PET-OMat-S (machine-learned potential) predicts that HgTe (No. 216) has a polycrystalline longitudinal elastic wave velocity v_l of 2.840 km/s, a transverse elastic wave velocity in the polycrystal of 1.547 km/s and a Debye temperature derived from elastic moduli of 154.1 K. In the lab, it shows a longitudinal speed of sound of 2.76 km/s (298 K) and a Debye temperature of 142.8 K (from elastic constants, limit T to 0 K).